First-principles data

We ran r²SCAN+U on LiSnVCl$_6$ in P-31c, #163 and found that its splitting between the top valence band and the next same-spin band is 0.33 eV.